Computed values

According to PBEsol, a lone Mo adatom on an Co-doped Mo(110) surface (1/4 of top-layer sites substituted) (remark: the added element's arrangement is assumed) has a distance to the nearest Mo atom (at the easiest hop's saddle) of 2.25 Å, a height above the clean surface's outermost atom (at the easiest hop's saddle) of 1.78 Å, a Bader charge (at the easiest hop's saddle) of -0.03 e and a magnitude of its Hirshfeld spin moment (at the easiest hop's saddle) of 0.02 μB.